Simulation summary

formula & functional & remark & interstitial O migration energy along [1$\bar{1}$0] [eV] & interstitial O migration energy along [11$\bar{4}$] [eV] \\
\hline
O diffusion in the Σ9 symmetric tilt grain boundary of fcc Rh with (221) boundary plane and [1$\bar{1}$0] tilt axis & PBEsol & the same calculation in r2SCAN missed its lab check & 0.18 & 1.74 \\